Calculated properties

When Cu2GeO4 (I4_1/a, No. 88) is calculated with r2SCAN+U, the mass density is 5.35 g/cm³ and the ΔE vs. competing phases is 125 meV atom⁻¹.
We ran r2SCAN+U on Zn6FeRhO9 (P6_3/mmc, No. 194) and found that its mass density is 5.90 g/cm³ and its ΔE vs. competing phases is 24 meV atom⁻¹.
When ordered GaAs0.8P0.2 (R3m, No. 160) is calculated with r2SCAN+rVV10, the mass density is 5.13 g/cm³, the ΔE vs. competing phases is 6 meV atom⁻¹ and the cohesive energy of the solid is 3.54 eV atom⁻¹.
We ran r2SCAN on MgMnNi4Al2 (I4/mmm, No. 139) and found that its mass density is 6.23 g/cm³, its cohesive energy of the solid is 4.26 eV atom⁻¹ and its N(EF) is 0.604 per eV per atom.
When Ba2NiAs2 (P6_3/mmc, No. 194) is calculated with r2SCAN, the mass density is 5.62 g/cm³, the ΔE vs. competing phases is 216 meV atom⁻¹, the cohesive energy of the solid is 3.75 eV atom⁻¹ and the N(EF) is 0.50 per eV per atom.
When RuAs (Pnma) is calculated with r2SCAN+rVV10, the mass density is 9.70 g/cm³, the cohesive energy of the solid is 5.20 eV atom⁻¹ and the N(EF) is 0.17 per eV per atom.
We ran r2SCAN on Mn3BN (Cmcm, No. 63) and found that its mass density is 6.43 g/cm³, its ΔE vs. competing phases is 157 meV atom⁻¹, its cohesive energy of the solid is 4.53 eV atom⁻¹ and its N(EF) is 0.44 per eV per atom.
We ran r2SCAN on V2CoC2 (I4/mmm) and found that its mass density is 6.34 g/cm³, its ΔE vs. competing phases is 83 meV atom⁻¹, its cohesive energy of the solid is 6.26 eV atom⁻¹ and its N(EF) is 0.39 per eV per atom.
When VTlH (P2_1/m, No. 11) (no spin) is calculated with r2SCAN, the mass density is 10.29 g/cm³, the cohesive energy of the solid is 2.69 eV atom⁻¹ and the N(EF) is 0.521 per eV per atom.
We ran r2SCAN on FeGaGe2 (P-3m1) and found that its mass density is 6.03 g/cm³, its ΔE vs. competing phases is 97 meV atom⁻¹, its cohesive energy of the solid is 3.78 eV atom⁻¹ and its N(EF) is 0.22 per eV per atom.
When Ca3RuInP4 (Pmn21) is calculated with r2SCAN, the mass density is 3.74 g/cm³, the cohesive energy of the solid is 4.08 eV atom⁻¹ and the N(EF) is 0.159 per eV per atom.
When Ta2Mo2O11 (R-3m, No. 166) is calculated with r2SCAN+rVV10, the mass density is 5.30 g/cm³, the ΔE vs. competing phases is 16 meV atom⁻¹ and the cohesive energy of the solid is 6.56 eV atom⁻¹.